Computed values

Formula & Symmetry & Method & Result \\
\hline
Sr2Ca6Mg & C2/m & DFT (r2SCAN) & quadrupole coupling size (Mg) 2.21 MHz; highest NQR line (Mg) 0.611 MHz \\
Li2Ni(CO3)2 & P2_1/c & r2SCAN+U & quadrupole coupling size (Ni) 3.69 MHz; highest NQR line (Ni) 2.05 MHz; field gradient Vzz (C) 3.06 ×10²¹ V/m²; field gradient's asymmetry (C) 0.08 \\
ScAu6In & C2/m & DFT (r2SCAN) & quadrupole coupling size (In) 83.6 MHz; highest NQR line (In) 12.8 MHz \\
CaCoF5 & C2/m & r2SCAN+U & quadrupole coupling size (Co) 184 MHz; highest NQR line (Co) 39.4 MHz \\
Cs2ZrGe2O7 & C2/c & DFT (r2SCAN) & quadrupole coupling size (Zr) 19.0 MHz; highest NQR line (Zr) 5.58 MHz; field gradient Vzz (Ge) 7.44 ×10²¹ V/m²; field gradient's asymmetry (Ge) 0.07; quadrupole coupling size (Ge) 35.2 MHz; highest NQR line (Ge) 5.87 MHz \\
Sr2Au4GeSb3 & P-4m2 & r2SCAN+rVV10 & quadrupole coupling size (Ge) 59.2 MHz; highest NQR line (Ge) 9.87 MHz \\
Ta2NbSe4 & C2/m & DFT (r2SCAN) & quadrupole coupling size (Nb) 12.4 MHz; highest NQR line (Nb) 1.97 MHz \\
BaMgZnSi2 & I-4m2 & DFT (r2SCAN) & quadrupole coupling size (Mg) 2.85 MHz; highest NQR line (Mg) 0.854 MHz; field gradient Vzz (Zn) -0.99 ×10²¹ V/m²; field gradient's asymmetry (Zn) 0.00; quadrupole coupling size (Zn) 2.92 MHz; highest NQR line (Zn) 0.877 MHz \\
NdSI & R-3m & r2SCAN+rVV10 & quadrupole coupling size (I) 48.2 MHz; highest NQR line (I) 14.5 MHz \\
VHSeS & R3m & r2SCAN+rVV10 & quadrupole coupling size (H) 0.052 MHz; highest NQR line (H) 0.039 MHz; field gradient Vzz (Se) -6.45 ×10²¹ V/m²; field gradient's asymmetry (Se) 0.00; field gradient Vzz (S) -3.39 ×10²¹ V/m²; field gradient's asymmetry (S) 0.00 \\
CaHfS3 & Pnma & DFT (r2SCAN) & quadrupole coupling size (Hf) 352 MHz; highest NQR line (Hf) 71.6 MHz \\
LaNiCuGa2 & P4/nmm & DFT (r2SCAN) & quadrupole coupling size (Ni) 4.92 MHz; highest NQR line (Ni) 2.46 MHz; field gradient Vzz (Cu) 0.00 ×10²¹ V/m² \\
EuMgF4 & Cmcm & DFT (r2SCAN) & quadrupole coupling size (Mg) 5.23 MHz; highest NQR line (Mg) 1.57 MHz \\
MnAsS & P2_1/c & DFT (r2SCAN) & quadrupole coupling size (As) 235 MHz; highest NQR line (As) 118 MHz; field gradient Vzz (S) 10.8 ×10²¹ V/m²; field gradient's asymmetry (S) 0.19; quadrupole coupling size (S) 18.1 MHz; highest NQR line (S) 9.11 MHz \\
EuMg(CO3)2 & R-3 & DFT (r2SCAN) & quadrupole coupling size (Mg) 0.128 MHz; highest NQR line (Mg) 0.038 MHz; field gradient Vzz (C) 3.02 ×10²¹ V/m²; field gradient's asymmetry (C) 0.00; field gradient Vzz (O) 12.3 ×10²¹ V/m²; field gradient's asymmetry (O) 0.95 \\
SrZrO3 & P4mm & DFT (r2SCAN) & quadrupole coupling size (Zr) 2.62 MHz; highest NQR line (Zr) 0.786 MHz \\
Ca4Mg4Fe3H22 & P-43m & DFT (r2SCAN) & quadrupole coupling size (Mg) 4.49 MHz; highest NQR line (Mg) 1.35 MHz; field gradient Vzz (Fe) 1.90 ×10²¹ V/m²; field gradient's asymmetry (Fe) 0.00 \\
CrNiPdPt & I-4m2 & DFT (r2SCAN) & quadrupole coupling size (Ni) 3.25 MHz; highest NQR line (Ni) 1.78 MHz; field gradient Vzz (Pd) 4.16 ×10²¹ V/m²; field gradient's asymmetry (Pd) 0.23; quadrupole coupling size (Pd) 66.4 MHz; highest NQR line (Pd) 19.7 MHz \\
SrTiSiO5 & C2/c & DFT (r2SCAN) & quadrupole coupling size (Ti) 61.2 MHz; highest NQR line (Ti) 13.0 MHz; field gradient Vzz (Si) -0.63 ×10²¹ V/m²; field gradient's asymmetry (Si) 0.59 \\
Hf6AlBi2 & P-62m & DFT (r2SCAN) & quadrupole coupling size (Bi) 52.1 MHz; highest NQR line (Bi) 8.68 MHz \\
BaCa2CoF8 & P2/m & r2SCAN+U & quadrupole coupling size (Ca) 1.33 MHz; highest NQR line (Ca) 0.266 MHz; field gradient Vzz (Co) 6.15 ×10²¹ V/m²; field gradient's asymmetry (Co) 0.11; quadrupole coupling size (Co) 62.4 MHz; highest NQR line (Co) 13.4 MHz \\
RbCoC4O4 & C2/c & DFT (r2SCAN) & quadrupole coupling size (Co) 8.49 MHz; highest NQR line (Co) 1.76 MHz \\
pyrochlore La2Hf2O7 & Fd-3m & DFT (r2SCAN) & quadrupole coupling size (Hf) 2043 MHz; highest NQR line (Hf) 438 MHz \\
C11H12Cl2N2OS & P-1 & r2SCAN+rVV10 & quadrupole coupling size (S) 33.7 MHz; highest NQR line (S) 18.6 MHz \\